First-principles data

r2SCAN predicts that CoGdSi2 in No. 63 has a gadolinium 5d density of states at the Fermi energy per eV per gadolinium atom of 0.45, a gadolinium 4f density of states at the Fermi energy per eV per gadolinium atom of 0.030, a cobalt 3d density of states at the Fermi energy per eV per cobalt atom of 0.64 and a silicon 3p density of states at the Fermi energy per eV per silicon atom of 0.19.

r2SCAN+rVV10 gives Al2Sr2BaAs4 in No. 12 a C44 of 22.0 GPa, a C55 of 23.7 GPa, a C66 of 27.6 GPa, a C15 of -1.0 GPa, a C25 of -3.3 GPa and a C35 of 9.9 GPa.

r2SCAN+rVV10 gives zirconium tritelluride (ZrTe3) in No. 11 an Im ε_inter at ħω = 3 eV of 11 and an Im ε_inter at ħω = 5 eV of 8.3.

r2SCAN shifted to the HSE06 gap predicts that Cr2PbCaO8 in No. 164 has a real part of the refractive index at 589 nm with the electric field perpendicular to c of 2.14 and a refractive index for 589 nm light polarised parallel to the c-axis of 2.08.

r2SCAN predicts that CuRu2La2 in No. 71 has an unscreened free-carrier plasma energy ħω_p of 3.75 eV, a minimum unscreened plasma energy over polarizations of 3.09 eV, a ħω of the lowest plasmon of 11.17 eV, a solar absorptance at zero transmittance of 43 %, a luminous transmittance T_lum for a 10 nm thin film of 18 % and a spectral extent of optical hyperbolicity of 0.00 eV.

r2SCAN gives Fe2PS3 in Pm an iron 3d density of states at the Fermi energy per eV per iron atom of 0.15, a phosphorus 3p density of states at the Fermi energy per eV per phosphorus atom of 0.061 and a sulfur 3p density of states at the Fermi energy per eV per sulfur atom of 0.063.

r2SCAN+U gives Hf4Cu3SrO12 in No. 204 an average volume of strontium atoms by Bader partitioning of 14.8 Å³, an average volume of copper atoms by Bader partitioning of 10.4 Å³, an average volume of hafnium atoms by Bader partitioning of 9.8 Å³ and an average volume of oxygen atoms by Bader partitioning of 12.4 Å³.

r2SCAN predicts that barium orthotellurate (Ba3TeO6) in No. 225 has an average QTAIM charge of Ba of 1.60 e, an average QTAIM charge of Te of 3.41 e and an average QTAIM charge of O of -1.37 e.

r2SCAN predicts that Au2PtMg4 in No. 166 has an ωp of 5.47 eV, a root-mean-square Fermi velocity of 8.49 ×10⁵ m/s, a product of electrical resistivity ρ and carrier mean free path λ of 14.8 ×10⁻¹⁶ Ω m², a minimum plasma frequency of 4.56 eV, an ωp,max of 5.87 eV and a ρ × λ (best axis) of 13.2 ×10⁻¹⁶ Ω m².

r2SCAN+rVV10 shifted to the HSE06 gap predicts that GaSiTe3 in No. 12 has a refractive index at 589 nm for light polarized at 8° to a of 3.34, a refractive index at 589 nm nearly normal to the ab plane of 3.89 and a b-axis refractive index at 589 nm of 3.92.

r2SCAN predicts that AlPt2ScBa in No. 119 has a reflectance dip wavelength of 460 nm and a reflectance at the dip minimum of 35 %.

r2SCAN predicts that PtRh3B2 in No. 6 has a resistivity–mean free path product along the worst axis of 13.6 ×10⁻¹⁶ Ω m².